Hf2Ru5Ga2 (Cmcm), (191) surface by RPBE → energy of oxygen adsorption with the revised Perdew–Burke–Ernzerhof (RPBE) functional -0.95 eV
Fe2ReIn (Cmcm, #63) by r²SCAN (remark: the magnetic order is undecided) → total magnetic moment per atom 1.4 μ_B/atom
Pt4Al (I4/m, #87) by r²SCAN → volumetric mass density 17.87 g/cm3, energy relative to the most stable decomposition products 113 meV atom⁻¹, cohesive energy Ec 5.74 eV per atom, DOS at the Fermi level 0.99 per eV per atom
In2Se3 (P31m), no spin by r2SCAN+rVV10 → volumetric mass density 5.62 g/cm3, cohesive energy Ec 3.31 eV per atom [observed: In2Se3 (phase not stated): density = 5.67 g/cm³ (300 K), cohesive energy = 3.05 eV per atom (heats of formation)]
ScHf4O9(OH) (Pca21) by HSE06 → calculated smallest valence-to-conduction band separation at the same k-point 5.59 eV
Tc3Al5B (Cmcm) by r²SCAN → calculated VBM–CBM gap 0.0 eV
(100)-oriented Ag23CuS8Br8 surface (Cm, #8) by r²SCAN → surface energy γ 0.2 J/m2
(110)-oriented SrAl3 surface (Cmcm, #63) by r²SCAN → WF 3.0 eV
Ti2InN (P63/mmc, #194) by r²SCAN → volume per atom 14 Å³/atom
W6TeBr3Cl7 (R32, #155) by HSE06 → calculated smallest valence-to-conduction band separation at the same k-point 3.21 eV
Mn3In3TiSbO12 (R3, #146) by r2SCAN+U → volume per atom 12 Å³/atom
CaFe6Al6 (Immm, #71) by r²SCAN → volumetric mass density 4.83 g/cm3, energy relative to the most stable decomposition products 31 meV atom⁻¹, cohesive energy Ec 4.21 eV per atom, DOS at the Fermi level 0.45 per eV per atom